Computed values

[DFT-PBE] bcc Fe(001) surface [Im-3m, No. 229], t_film = 21.2 Å: surface energy γ = 2.55 J/m² [lab value: Fe (δ, Im-3m): mean surface energy 2.08 J/m² (polycrystal)]
[EAM (force field)] dhcp Co [P63/mmc], (0001) surface, 18.2 Å film: surface energy γ = 2.31 J/m² [lab value: Co (phase not stated): mean surface energy 2.282 J/m² (high temperature, printed temperature unit doubtful)]
[MACE-MPA-0 (machine-learned potential)] monoclinic Ga2O3(100) surface, t_film = 6.0 Å: surface energy γ = 0.39 J/m²
[DFT-PBEsol] Hf1 Mo1 N2(11-20) surface [P-6m2, No. 187], t_film = 5.9 Å: surface energy γ = 2.47 J/m²